Calculated properties

Within LAK on r²SCAN geometries, an O atom (bonded to 1 Ga and 3 Zn at 1.92 to 2.31 Å) in a-InGaZnO<sub>4</sub> obtained at a quenching rate of 270 K ps⁻¹ (defect-free, melt-quenched sample 8) (remark: such values missed their lab check; a learned potential made the glass) is found to have a quadrupole coupling C_Q of ¹⁷O of -2.78 MHz.